DFT results

Formula; System; Theory; TS Bader partial charge on the reacting Co atom [e]; TS Bader partial charge on the reacting N atom [e]; TS Bader partial charge on the reacting F atom [e]
clean (0001) surface of cobalt; etch step NF3(g) → 2 F (each on 3 Co) + NF (on 3 Co) (NF3 breaking its N-F bond), 0.84 nm² surface cell; r2SCAN+rVV10; 0.00; 0.60; -0.35